Calculated properties

[DFT-HSE06] SnAl2ZnN4 [I-4, no. 82]: electron effective mass = 0.24 m₀
[PBE0] In3P2Sb [I-4m2, no. 119]: calculated smallest valence-to-conduction band gap at the same k-point = 1.211 eV
[DFT-r2SCAN] AlGaPbS4 [P4/nbm, no. 125]: cell volume per atom = 23.5 Å^3/atom
[SevenNet-0 (machine-learned potential)] BiPbF5 [C2/c, no. 15] (remark: without LO-TO splitting): highest phonon wavenumber at q = 0 (without LO–TO splitting) = 468 1/cm
[DFT-r2SCAN] MoIrPt8 [P4/m]: calculated density = 20.31 g/cc, average nearest-neighbor distance ⟨dNN⟩ = 2.738 angstrom, lattice parameter a = 6.215 angstrom, c-axis lattice parameter = 3.914 angstrom, mean separation ⟨d⟩ between iridium and its 12 closest neighbors = 2.787 angstrom, mean separation ⟨d⟩ between molybdenum and its 12 closest neighbors = 2.745 angstrom
[DFT-HSE06] Cd4SSeTe2 [P-42m], +6.75% shear strain between [001] and [100]: calculated smallest valence-to-conduction band gap at the same k-point = 1.207 eV, strain-induced change in total energy = 9.506 meV/atom, σ_shear = 1.457 GPa
[HSE12] ZnRh2Ir [Cmmm, no. 65]: DOS near EF (about ±0.2 eV) = 0.485 states/eV per atom, ⟨vF⟩ = 7.089 10⁵ m/s
[PET-OMat-S (machine-learned potential)] MgCd2S2Te [P3m1, no. 156]: lowest optical-branch frequency at the BZ center (negative for an imaginary mode) = 33.74 1/cm, mean phonon thermal conductivity κph at a temperature of 300 K = 4.615 W/(m K), κL perpendicular to c at room temperature = 5.540 W/(m K), lattice thermal conductivity κL along c at room temperature = 2.764 W/(m K), directionally averaged lattice thermal conductivity at room temperature without isotope scattering = 4.732 W/(m K)
[DFT-PBEsol] BaSrMo2O8 [Pm], +1.6% biaxial strain in the (100) plane, other dimensions held: lowest optical-branch frequency at the BZ center (negative for an imaginary mode) = 37.41 1/cm
[DFT-HSE06] Sn2ZnCdAs4 [I-4, no. 82], at 6 GPa: calculated electronic band gap = 0.87 eV
[LDA+U] Li2SrO2 [I41/amd, no. 141]: calculated electronic band gap = 3.34 eV
[DFT-PBEsol] Co6WTa [P4/mmm, no. 123]: lowest optical-branch frequency at the BZ center (negative for an imaginary mode) = 129.8 1/cm, ρph(300 K) in the ab plane = 13.08 μΩ-cm, phonon resistivity ρph parallel to c at room temperature = 14.22 μΩ-cm, total EPC strength λ = 0.185, electron mean free path at room temperature = 9.139 nm
[DFT-r2SCAN] lithium orthothiophosphate [I-42m, no. 121]: cell volume per atom = 19.5 Å^3/atom
[DFT-PBEsol] Ba4Sb3AsO14 [C2/m, no. 12]: E_f = -2.05 eV atom⁻¹
[DFT-r2SCAN] cubic zinc(II) selenide, sheared by +3.38% between the [110] and [001] axes: calculated electronic band gap = 1.76 eV; vs experiment: unstrained ZnSe (cubic, F-43m): band gap 2.67 eV (300 K)
[DFT-HSE06] Pb4CdSnSe6 [P-3m1]: E_f = -0.57 eV atom⁻¹